## CH2NH2* on the Ni-terminated δ-Ni2Si(100) surface (axes b < a < c)
r²SCAN+rVV10//rev-vdW-DF2 results
remark: the same calculation in rev-vdW-DF2 missed its lab check
formation energy w.r.t. CH4(g) + NH3(g) + H2(g): 0.42 eV

## CCHCH(O)CCC adsorbed on the Mo(110) surface
RPBE//rev-vdW-DF2 results
remark: the same calculation in rev-vdW-DF2 missed its lab check
formation energy w.r.t. CH4(g) + H2O(g) + H2(g): 7.88 eV